compound  space group  system  functional  remark  result  experiment
CsCl-type ClTl  -  -  DFT (r2SCAN)  -  E$_{f}$ -1.18 eV atom⁻¹  formation enthalpy = -204 kJ/mol (CsCl type)
AgI$_{3}$O$_{9}$Pd  P$\bar{1}$  on the r2SCAN structure  hybrid DFT (HSE06)  it relaxed far from the starting structure  calculated electronic band gap 3.31 eV  -